Computed values

| formula | space group | case | functional | remark | substitutional energy [eV] |
|---|---|---|---|---|---|
| Ca5Ag2Al | Fmmm | Ge substituting for Al, 1 in 4 | vdW-DF-cx | doubtful: it includes the strain energy of another functional's geometry | -1.05 |